{"compound": "NaAg2MgZnGa3S8", "space_group": "P2, no. 3", "method": "r2SCAN", "ρ_calc [g/cm3]": 3.77, "decomposition energy (negative if stable) [meV atom⁻¹]": 41, "energy of cohesion [eV/atom]": 3.53}
{"compound": "Ag7BeHgIn23As16Se16", "space_group": "P1, no. 1", "method": "HSEsol", "ρ_calc [g/cm3]": 5.79, "decomposition energy (negative if stable) [meV atom⁻¹]": 16}
{"compound": "RaSe3S4", "space_group": "P3, no. 143", "method": "r2SCAN+rVV10", "ρ_calc [g/cm3]": 4.25, "decomposition energy (negative if stable) [meV atom⁻¹]": 81, "energy of cohesion [eV/atom]": 3.31}
{"compound": "ZnMnSnO4", "space_group": "P4_122, no. 91", "method": "r2SCAN", "ρ_calc [g/cm3]": 6.01, "decomposition energy (negative if stable) [meV atom⁻¹]": 28, "energy of cohesion [eV/atom]": 4.56}
{"compound": "Ti7CdB12Sb", "space_group": "P3m1, no. 156", "method": "r2SCAN", "ρ_calc [g/cm3]": 5.39, "energy of cohesion [eV/atom]": 6.23, "electronic DOS g(E_F) [per eV per atom]": 0.256}
{"compound": "HoPdGa2", "space_group": "Cmcm, no. 63", "method": "r2SCAN", "ρ_calc [g/cm3]": 9.45, "decomposition energy (negative if stable) [meV atom⁻¹]": -32, "electronic DOS g(E_F) [per eV per atom]": 0.37}
{"compound": "Zr15Ni16Sn14Sb2", "space_group": "Fmm2, no. 42", "method": "r2SCAN", "ρ_calc [g/cm3]": 7.68, "decomposition energy (negative if stable) [meV atom⁻¹]": 49, "energy of cohesion [eV/atom]": 5.17, "electronic DOS g(E_F) [per eV per atom]": 0.46}
{"compound": "YIr3", "space_group": "Pm-3m", "method": "r2SCAN", "ρ_calc [g/cm3]": 16.88, "decomposition energy (negative if stable) [meV atom⁻¹]": 230, "energy of cohesion [eV/atom]": 6.79, "electronic DOS g(E_F) [per eV per atom]": 1.02}
{"compound": "Mo2CCl2", "space_group": "P-3m1", "method": "r2SCAN+rVV10", "ρ_calc [g/cm3]": 5.54, "decomposition energy (negative if stable) [meV atom⁻¹]": 158, "energy of cohesion [eV/atom]": 5.10}
{"compound": "CuInMo2O8", "space_group": "C2/m, no. 12", "method": "r2SCAN", "ρ_calc [g/cm3]": 4.12, "decomposition energy (negative if stable) [meV atom⁻¹]": 45, "energy of cohesion [eV/atom]": 5.16}
{"compound": "Ni6IrO8", "space_group": "Fm-3m, no. 225", "method": "r2SCAN", "ρ_calc [g/cm3]": 7.60, "decomposition energy (negative if stable) [meV atom⁻¹]": 97, "energy of cohesion [eV/atom]": 4.88, "electronic DOS g(E_F) [per eV per atom]": 0.46}
{"compound": "AgBe2AlO4", "space_group": "P-3m1, no. 164", "method": "r2SCAN+rVV10", "ρ_calc [g/cm3]": 5.12, "decomposition energy (negative if stable) [meV atom⁻¹]": 14, "energy of cohesion [eV/atom]": 5.87}
{"compound": "LiSc6RuI12", "space_group": "R-3, no. 148", "method": "r2SCAN+rVV10", "ρ_calc [g/cm3]": 4.88, "decomposition energy (negative if stable) [meV atom⁻¹]": 5, "energy of cohesion [eV/atom]": 3.84}
{"compound": "La15ReO16Se4S8", "space_group": "Pmm2, no. 25", "method": "r2SCAN", "ρ_calc [g/cm3]": 5.72, "decomposition energy (negative if stable) [meV atom⁻¹]": 91, "energy of cohesion [eV/atom]": 6.27}
{"compound": "Hg3Bi4", "space_group": "R-3m, no. 166", "method": "r2SCAN+D4", "ρ_calc [g/cm3]": 10.71, "electronic DOS g(E_F) [per eV per atom]": 0.245}
{"compound": "GaVI3", "space_group": "Cmcm, no. 63", "method": "r2SCAN+rVV10", "ρ_calc [g/cm3]": 5.26, "decomposition energy (negative if stable) [meV atom⁻¹]": 72, "energy of cohesion [eV/atom]": 3.03}
{"compound": "ScFe4Co3", "space_group": "P4/mmm, no. 123", "method": "r2SCAN", "ρ_calc [g/cm3]": 7.29, "decomposition energy (negative if stable) [meV atom⁻¹]": 117, "energy of cohesion [eV/atom]": 4.72, "electronic DOS g(E_F) [per eV per atom]": 0.22}
{"compound": "La5PdTe4", "space_group": "I4/m", "method": "r2SCAN", "ρ_calc [g/cm3]": 6.55, "decomposition energy (negative if stable) [meV atom⁻¹]": 34, "energy of cohesion [eV/atom]": 4.89, "electronic DOS g(E_F) [per eV per atom]": 0.80}
{"compound": "Ti11Ta9Ge6C16As2", "space_group": "R-3m, no. 166", "method": "r2SCAN", "ρ_calc [g/cm3]": 8.78, "decomposition energy (negative if stable) [meV atom⁻¹]": 64, "energy of cohesion [eV/atom]": 6.97, "electronic DOS g(E_F) [per eV per atom]": 0.33}
{"compound": "AcNb3O9", "space_group": "P2_12_12_1, no. 19", "method": "r2SCAN", "ρ_calc [g/cm3]": 6.64, "decomposition energy (negative if stable) [meV atom⁻¹]": -11, "energy of cohesion [eV/atom]": 6.87}
{"compound": "TiGeO4", "space_group": "Cmmm, no. 65", "method": "r2SCAN", "ρ_calc [g/cm3]": 5.17, "decomposition energy (negative if stable) [meV atom⁻¹]": 15, "energy of cohesion [eV/atom]": 5.88}
{"compound": "La5Nd3O12", "space_group": "P3m1, no. 156", "method": "HSE06", "ρ_calc [g/cm3]": 6.85, "decomposition energy (negative if stable) [meV atom⁻¹]": 24}
{"compound": "Ca15Hf2Ti13Tc2O48", "space_group": "P1, no. 1", "method": "r2SCAN", "ρ_calc [g/cm3]": 4.63, "decomposition energy (negative if stable) [meV atom⁻¹]": 43, "energy of cohesion [eV/atom]": 6.49}
{"compound": "Fe15Pd44Be", "space_group": "P4/m", "method": "r2SCAN", "ρ_calc [g/cm3]": 10.70, "decomposition energy (negative if stable) [meV atom⁻¹]": 15, "energy of cohesion [eV/atom]": 4.40, "electronic DOS g(E_F) [per eV per atom]": 0.42}